{"formula": "ThBeB", "sg": "P6̄m2", "xc": "isotropic Eliashberg theory in PBEsol", "superconducting transition temperature from isotropic Eliashberg theory [K]": 6.7}
{"formula": "Ba2AgAu", "sg": "Amm2", "xc": "isotropic Eliashberg theory in PBEsol", "superconducting transition temperature from isotropic Eliashberg theory [K]": 0.0}
{"formula": "AuPb", "sg": "P6₃/mmc", "xc": "isotropic Eliashberg theory in PBEsol", "superconducting transition temperature from isotropic Eliashberg theory [K]": 0.4}
{"formula": "AgTaS2", "sg": "P-6m2", "xc": "isotropic Eliashberg theory in PBEsol", "superconducting transition temperature from isotropic Eliashberg theory [K]": 0.7}
{"formula": "NaSrAu₄", "sg": "Imm2", "xc": "isotropic Eliashberg theory in PBEsol", "superconducting transition temperature from isotropic Eliashberg theory [K]": 0.0}
{"formula": "Nb₂CdC", "sg": "R3̄m", "xc": "isotropic Eliashberg theory in PBEsol", "superconducting transition temperature from isotropic Eliashberg theory [K]": 0.3}
{"formula": "BaPdSi₃", "sg": "I4mm", "xc": "isotropic Eliashberg theory in PBEsol", "superconducting transition temperature from isotropic Eliashberg theory [K]": 1.2}
{"formula": "LiC", "sg": "Cmcm", "xc": "isotropic Eliashberg theory in PBEsol", "superconducting transition temperature from isotropic Eliashberg theory [K]": 8.3}
{"formula": "ScPtZn", "sg": "Cmcm", "xc": "isotropic Eliashberg theory in PBEsol", "superconducting transition temperature from isotropic Eliashberg theory [K]": 0.0}
{"formula": "Ba₂PdCd", "sg": "Amm2", "xc": "isotropic Eliashberg theory in PBEsol", "superconducting transition temperature from isotropic Eliashberg theory [K]": 0.1}
{"formula": "Y₂ReRu₃", "sg": "P6₃/mmc", "xc": "isotropic Eliashberg theory in PBEsol", "superconducting transition temperature from isotropic Eliashberg theory [K]": 7.4}
{"formula": "PdPt₂", "sg": "P6₃/mmc", "xc": "isotropic Eliashberg theory in PBEsol", "superconducting transition temperature from isotropic Eliashberg theory [K]": 0.5}